First-principles data

[ωB97M-V//ωB97X-D3(BJ)] gaseous RuHCl, name: chlorohydridoruthenium (remark: a ground state's spin is unsure): proportion of Ru 4d character in the vertically ionised molecular orbital = 100 %, root-mean-square radius of the orbital emptied on vertical ionisation = 1.0 Å
[ωB97M-V//ωB97X-D3(BJ)] gaseous RuBr3, name: ruthenium tribromide: proportion of Ru 4d character in the vertically ionised molecular orbital = 83 %, proportion of Ru 5s character in the vertically ionised molecular orbital = 9 %, proportion of Br 4p character in the vertically ionised molecular orbital = 8 %, root-mean-square radius of the orbital emptied on vertical ionisation = 1.2 Å
[ωB97M-V//ωB97X-D3(BJ)] gaseous RuCpH, name: (cyclopentadienyl)hydridoruthenium: proportion of Ru 4d character in the vertically ionised molecular orbital = 76 %, proportion of C 2p character in the vertically ionised molecular orbital = 14 %, proportion of H 1s character in the vertically ionised molecular orbital = 7 %, root-mean-square radius of the orbital emptied on vertical ionisation = 1.4 Å
[ωB97M-V//ωB97X-D3(BJ)] gaseous RuCpEt, name: (cyclopentadienyl)(ethyl)ruthenium: proportion of Ru 4d character in the vertically ionised molecular orbital = 71 %, proportion of C 2p character in the vertically ionised molecular orbital = 24 %, root-mean-square radius of the orbital emptied on vertical ionisation = 1.5 Å
[ωB97M-V//ωB97X-D3(BJ)] gaseous Ru(CO)3(py), name: tricarbonyl(pyridine)ruthenium: proportion of Ru 4d character in the vertically ionised molecular orbital = 75 %, proportion of C 2p character in the vertically ionised molecular orbital = 8 %, proportion of Ru 5s character in the vertically ionised molecular orbital = 7 %, proportion of O 2p character in the vertically ionised molecular orbital = 7 %, root-mean-square radius of the orbital emptied on vertical ionisation = 1.4 Å
[ωB97M-V//ωB97X-D3(BJ)] gaseous RuH2(CO), name: carbonyldihydridoruthenium: proportion of Ru 4d character in the vertically ionised molecular orbital = 100 %, root-mean-square radius of the orbital emptied on vertical ionisation = 1.0 Å
[ωB97M-V//ωB97X-D3(BJ)] gaseous RuClBr3, name: tribromochlororuthenium: proportion of Ru 4d character in the vertically ionised molecular orbital = 54 %, proportion of Br 4p character in the vertically ionised molecular orbital = 36 %, proportion of Cl 3p character in the vertically ionised molecular orbital = 9 %, root-mean-square radius of the orbital emptied on vertical ionisation = 1.9 Å
[ωB97M-V//ωB97X-D3(BJ)] gaseous Ru(PF3)4, name: tetrakis(trifluorophosphine)ruthenium: proportion of Ru 4d character in the vertically ionised molecular orbital = 58 %, proportion of P 3p character in the vertically ionised molecular orbital = 19 %, proportion of P 3s character in the vertically ionised molecular orbital = 9 %, proportion of F 2p character in the vertically ionised molecular orbital = 8 %, ionized-orbital character not attributable to occupied free-atom shells (vertical ionization) = 5 %, root-mean-square radius of the orbital emptied on vertical ionisation = 1.7 Å
[ωB97M-V//ωB97X-D3(BJ)] gaseous Ru(allyl)(CO), name: (allyl)(carbonyl)ruthenium: proportion of Ru 4d character in the vertically ionised molecular orbital = 92 %, root-mean-square radius of the orbital emptied on vertical ionisation = 1.2 Å
[ωB97M-V//ωB97X-D3(BJ)] gaseous Ru(dmbd)(CO)2, name: dicarbonyl(2,3-dimethylbutadiene)ruthenium: proportion of Ru 4d character in the vertically ionised molecular orbital = 60 %, proportion of C 2p character in the vertically ionised molecular orbital = 25 %, proportion of O 2p character in the vertically ionised molecular orbital = 7 %, proportion of C 2s character in the vertically ionised molecular orbital = 4 %, root-mean-square radius of the orbital emptied on vertical ionisation = 1.7 Å
[ωB97M-V//ωB97X-D3(BJ)] gaseous RuH2Cl2, name: dichlorodihydridoruthenium: proportion of Ru 4d character in the vertically ionised molecular orbital = 98 %, root-mean-square radius of the orbital emptied on vertical ionisation = 1.0 Å
[ωB97M-V//ωB97X-D3(BJ)] gaseous RuO2H, name: hydridodioxoruthenium: proportion of Ru 4d character in the vertically ionised molecular orbital = 48 %, proportion of O 2p character in the vertically ionised molecular orbital = 24 %, proportion of Ru 5s character in the vertically ionised molecular orbital = 15 %, proportion of H 1s character in the vertically ionised molecular orbital = 9 %, root-mean-square radius of the orbital emptied on vertical ionisation = 1.4 Å